| compound | symmetry | theory | formation energy [eV/atom] |
|---|---|---|---|
| CsNb3Se3 | P2_1/m, #11 | r2SCAN meta-GGA | -1.0 |